crystal  symmetry  functional  lowest optical phonon at the zone centre (negative if imaginary) [cm⁻¹]
monoclinic intermetallic TaNb6Ru7  C2/m  PBEsol  68.58
orthorhombic barium strontium germanide BaSrGe3  Cmcm  PET-OMAD-S (machine-learned potential)  19.04
cubic intermetallic ScAgZn2  F-43m  PET-OMat-S (machine-learned potential)  112.3
rhombohedral intermetallic Sc4PtCu2Ga  R-3m  PET-OMAD-S (machine-learned potential)  62.99
Rb4KI5  I4/mmm  PBEsol  14.77
monoclinic intermetallic CoPt2Ni3  Cm  PBEsol  106.4
HfTiSi  Pnma  PBEsol  95.43
hexagonal intermetallic Y2Ir3Ga  P63/mmc  PBEsol  62.38
tetragonal intermetallic LaYAg2  P4/mmm  PET-OMat-S (machine-learned potential)  63.33
Rh3NiB2  C2/m  PET-OMat-S (machine-learned potential)  68.31
tetragonal gold tin phosphide AuSn5P4  I4/mmm  r2SCAN  39.57
orthorhombic intermetallic Au5Cu6Zn  Immm  PBEsol  65.21
tetragonal intermetallic AgIn2Sn2  I4mm  PBEsol  20.93
cubic intermetallic MgYPt2  Fm-3m  PBEsol  70.72
Nb4B2SnAs  P-6m2  PBEsol  90.82
monoclinic intermetallic Hf2Co4Ga3  C2/m  PET-OMat-S (machine-learned potential)  66.61
tetragonal intermetallic HfZr2Ag  P4/mmm  PBEsol  84.10
rhombohedral lanthanum silver aluminum germanide LaAgAl4Ge2  R-3m  PBEsol  47.44
tetragonal intermetallic CaCo2Sn2  I4/mmm  PET-OMat-S (machine-learned potential)  71.89
tetragonal scandium hafnium silicide ScHf2Si2  P4/mbm  MACE-MPA-0 (machine-learned potential)  83.02
tetragonal intermetallic CaPd4In2  I4/mcm  PBEsol  56.26
Hf2In4Ga  P4/mbm  PET-OMAD-S (machine-learned potential)  52.49
CaSbO4  P-1  PBEsol  118.8
tetragonal intermetallic Ti4WMn5  P4/mmm  PBEsol  55.59